Formula, Space group, Theory, Magnetic moment per atom [μB/atom]
(HXe)(CN), "R3m, no. 160", r²SCAN+rVV10, 0.00